DD-PBE0 on HSE06 geometries run on alpha-Al₂O₃ (R3̄c, No. 167), defect pair of substitutional C on the Al site and substitutional Y on the Al site, charge +2, spin 1/2, about C1 symmetry, nucleus: C with 3 O at 1.29 to 1.30 Å, part of the defect, 2.99 Å from the atom with the most spin finished: ¹³C isotropic hyperfine parameter a_iso = -0.04 MHz, dipolar ¹³C hyperfine coupling constant T (A∥ = a_iso + 2T) = 0.65 MHz, ∫(ρ↑ − ρ↓) dV over the atom's Voronoi cell = 0.000 electrons
rev-vdW-DF2 run on the transition state for diffusion of S into the Si-terminated Mo3Si(110) surface, 1.5 S atoms/nm², between its most stable site up to 2.15 Å deep and that 2.15 to 4.3 Å deep finished: signed vertical distance of S above the clean slab's top atoms = -2.92 Å, S–Si nearest-neighbour distance = 2.00 Å, S–Mo nearest-neighbour distance = 2.19 Å, net charge on sulfur (Bader partitioning) = -1.36 e
LC-ωPBE-D3(BJ)/SMD//B3LYP-D4 run on HF-induced splitting of SiF₃-NHSi(CH₃)₃ (SiCN model cluster) at its Si–N bond with H₃O⁺ as co-reactant under aqueous conditions, associative reaction path, 1 M etchant as a preformed complex, 3 added explicit waters (remark: this method missed its lab check; the change with temperature is unreliable; another path, with a much lower barrier, may be taken instead; ωB97M-V's Si-N barriers are far below those from measured etch rates) finished: decadic logarithm of the Eyring–Polanyi rate per bond in s⁻¹ at 80 °C with the pre-formed etchant complex at 1 mol dm⁻³ = 1.9
ωB97M-V//ωB97X-D3(BJ) run on gaseous W(OOH)Br4 finished: multiplicity of the electronic ground state = 2
PBEsol + a Boltzmann size-effect model run on IrTa (Pmma, No. 51), (110) single crystal, transport along [001], fully diffuse surface scattering (p = 0) (remark: not checked against measurements; its bulk resistivity comes from a calculation that missed its lab check; the lattice has imaginary phonons at 295 K in one or more functionals) finished: electrical resistivity at T = 295 K for a square cross-section interconnect line with 5 nm width = 39.2 micro-ohm cm, electrical resistivity at T = 295 K for a square cross-section interconnect line with 10 nm width = 32.4 micro-ohm cm, electrical resistivity at T = 295 K for a square cross-section interconnect line with 20 nm width = 29.1 micro-ohm cm
HSE run on monoclinic ZrO2 (P21/c), Ga on Zr's site next to Ti on Zr's site, charge 0, spin 1/2, about C1 symmetry, nucleus: O with 3 Zr at 2.05 to 2.15 Å, 2.66 Å from the atom with the most spin (remark: a lower, rearranged state exists) finished: ¹⁷O HFC principal value Aii (lowest in magnitude) = 0.44 MHz, ¹⁷O HFC principal value Aii (second largest in magnitude) = 0.51 MHz, ¹⁷O HFC principal value Aii (greatest in magnitude) = -12.1 MHz, core-polarisation term of the isotropic ¹⁷O HFCC = 3.24 MHz
r²SCAN on r²SCAN+rVV10 geometries run on amorphous carbon-doped silicon oxide (SiCOH) with a methyl/Si molar ratio of one third (represented by Si₃₀C₁₀O₅₅H₃₀), reaction Si-CH3 + CH3OH → Si-OCH3 + CH4 of one molecule with one Si-CH3 bond, at one 1.83 Å Si–C linkage selected for a low-energy final state, target Si bonded to 3 O and 1 C, leaving C to 3 H and 1 Si, with Si–C–X angles of 110°, 111° and 112° (remark: barely checked against measurements; the glass is a bond-switching model; probably about 0.2 eV too low, to judge by coupled cluster on molecules) finished: TS energy (relative to the isolated molecule and bare glass) = 2.13 eV, Ea (from the molecule's lowest state next to the bond) = 2.29 eV
HSE run on diamond-cubic Ge (Fd3̄m, No. 227), substitutional Cd atom, most stable geometry for each charge state finished: E_f(strained) − E_f(unstrained) for q = -2 at EF = E_VBM, hydrostatic ΔV/V0 = -1.5% = 88 meV, E_f(strained) − E_f(unstrained) for q = -2 at EF = E_VBM, hydrostatic ΔV/V0 = +1.5% = -88 meV, E_f(ε) − E_f(0) for charge state q = -2 with EF at the VBM, biaxial strain ε = -2% in the (001) plane, most favorable orientation = -60 meV, E_f(ε) − E_f(0) for charge state q = -2 with EF at the VBM, biaxial strain ε = +2% in the (001) plane, most favorable orientation = -521 meV, strain-induced shift in formation energy for the lowest-energy defect orientation, uniaxial stress along [110], -1% strain, q = -2, EF = E_VBM = -100 meV, strain-induced shift in formation energy for the lowest-energy defect orientation, uniaxial stress along [110], +1% strain, q = -2, EF = E_VBM = -126 meV
DD-r²SCAN + one-dimensional multiphonon theory with HSE06 coupling run on tetragonal SrTiO3 (I4/mcm), Tc on Ti's site, net spin 3 μB at charge 0 and 2 μB at charge -1 (remark: depends on the cell's size; may include a distortion of the host itself; from an extrapolated curve; such values missed their lab check badly, and real capture can be far faster) finished: electron-capture cross section of the 0 charge state at 300 K, direct multiphonon process = 8.1e-15 cm²
r²SCAN molecular dynamics run on bare GaSb(110), recoil ejection of Ga from the surface, kick along the outward normal to the Ga atom, which has 3 Ga-Sb bonds to the surface and lies 0.77 Å below the highest atom, 1.58 nm² cell at 0 K (remark: not checked against measurements) finished: estimated outward kinetic energy of the ejected Ga atom after a recoil of 5.505 eV = 0.28 eV, estimated outward kinetic energy of the ejected Ga atom after a recoil of 7.112 eV = 1.94 eV
PBEsol on rescaled r²SCAN geometries run on NbSi2 (P6222), interstitial O, most stable site, O next to 2 Si, O taken from O2 gas (remark: not checked against measurements) finished: solution energy E_sol excluding zero-point energy = -0.36 eV, E_sol incl. r2SCAN ZPE = -0.32 eV
HSE run on hexagonal BN, B-on-N antisite defect, μ_tot(q = +1) = 1 μB, μ_tot(q = 0) = 0 μB finished: (+/0) level relative to the valence band maximum = 0.58 eV, donor ionization energy (+/0) = 4.96 eV
LAK on r²SCAN geometries run on BP (F-43m) with 6.25% of the P atoms replaced by Si (2.7×10²¹ cm⁻³), periodically doped with neutral impurities, r2SCAN cell parameters from before doping, excluding SOC (remark: not checked against measurements) finished: ratio of doped to pristine band group velocity at the Fermi level, with supercell folding corrected for = 0.97, unfolded-band spectral weight at kF = 81 %, Si contribution to the band at the Fermi level = 7.7 %, site-projected band weight at the Fermi surface (replaced atom, before doping) = 3.6 %
ωB97M-V/SMD//B3LYP-D4 run on H₂O₂/HCl(aq) oxidation of SiF₃-H (Si-H bond), 3 extra explicit H2O, preassociated etchant at 1 mol/L, multistep oxidation (remark: this method missed its lab check) finished: free energy of the pre-reaction complex with respect to the isolated reactants at 25 °C = 25.8 kJ/mol, G(adduct intermediate) − G(separated reactants) at 25 °C = 43.2 kJ/mol, Gibbs energy of the second transition state relative to the separated reactants (Si-O forms, H-O forms, Si-H breaks, O-O breaks and H transfer, 25 °C) = 96.0 kJ/mol, Gibbs energy ΔG of the post-reactive complex relative to the reactants at infinite separation (25 °C) = -432.3 kJ/mol
RPBE//rev-vdW-DF2 run on elementary step (CH₃)₂NNH₂(ad) → CH₃N(CH₂)NH₂(ad) + H(ad) on acac-modified Rh(111) (ligand density 1.9 nm⁻²), 1.57 nm² cell, acac: acetylacetonate (remark: the barrier may be too high, as the path starts above the reactants' lowest state; any barrier to entering the layer is left out) finished: Ea,app (from the gas-phase reactant) = 0.85 eV
G0W0@ωB97X-D3(BJ)//ωB97X-D3(BJ) run on gaseous PtBr(CO), name: bromo(carbonyl)platinum (remark: not checked against measurements) finished: ionisation energy of occupied level 1, counted from the highest, degenerate levels grouped = 9.7 eV, ionisation energy of occupied level 2, counted from the highest, degenerate levels grouped = 10.4 eV, ionisation energy of occupied level 3, counted from the highest, degenerate levels grouped = 10.7 eV, ionisation energy of occupied level 4, counted from the highest, degenerate levels grouped = 11.2 eV, ionisation energy of occupied level 5, counted from the highest, degenerate levels grouped = 11.6 eV, ionisation energy of occupied level 6, counted from the highest, degenerate levels grouped = 11.9 eV